When FrAgCu2TeSe in Cm (1 + 1 superlattice) is calculated with r2SCAN, the energy of formation is -0.42 eV/atom.

We ran PBEsol on monoclinic Cs2KLa3Se6 in C2/m, #12 and found that its energy of formation is -1.78 eV/atom.

We ran HSE06 on monoclinic ZnInF5 in C2/c, #15 and found that its energy of formation is -2.55 eV/atom.

We ran r2SCAN on rhombohedral Sr2AuP in R-3m, #166 and found that its energy of formation is -1.04 eV/atom.